Calculated properties

AM05 run on Cu2NiSn (P21/m), (010) face, 8.6 Å slab finished: γ_surf = 1.45 J m⁻²
DFT-r2SCAN run on B19 TiAu (Pmma), (110) face, 7.3 Å slab (remark: doubtful: it includes the strain energy of another functional's geometry) finished: γ_surf = 1.65 J m⁻²
DFT (LDA) run on TiMo2 (Fmmm), (001) face, 19.7 Å slab (remark: doubtful: it includes the strain energy of another functional's geometry) finished: γ_surf = 3.12 J m⁻²
DFT-PBE run on HfPdSi (Pnma), (001) face, 11.4 Å slab finished: γ_surf = 2.33 J m⁻²
RPBE run on xenotime-type ScPO4, (110) face, 9.3 Å slab (remark: doubtful: it includes the strain energy of another functional's geometry) finished: γ_surf = 0.61 J m⁻²
PET-MAD-S 1.6 (machine-learned potential) run on TiPtGe2 (Pmn21), (100) face, 7.4 Å slab finished: γ_surf = 1.40 J m⁻²
LAK run on Al5P2As2Sb (Imm2), (010) surface, 4.0 Å film (remark: doubtful: it includes the strain energy of another functional's geometry) finished: γ_surf = 0.67 J m⁻²
rev-vdW-DF2 run on W, (110) face, 11.2 Å slab finished: γ_surf = 3.67 J m⁻² [experiment: W (Im-3m): mean surface energy 2.9 J/m² (crystal-vapor)]
PET-MAD-S 1.6 (machine-learned potential) run on Ga3PAs2 (Imm2), (100) face, 8.0 Å slab finished: γ_surf = 0.73 J m⁻²
DFT-r2SCAN run on Lu (P63/mmc), (0001) face, 5.5 Å slab (remark: doubtful: it includes the strain energy of another functional's geometry) finished: γ_surf = 1.21 J m⁻²
PET-OMat-S (machine-learned potential) run on ordered CdS0.5Se0.5 (R3m), (11-20) face, 4.2 Å slab finished: γ_surf = 0.24 J m⁻²
DFT (LDA) run on LaAl2Pb2 (P-3m1), (10-11) face, 10.9 Å slab finished: γ_surf = 0.81 J m⁻²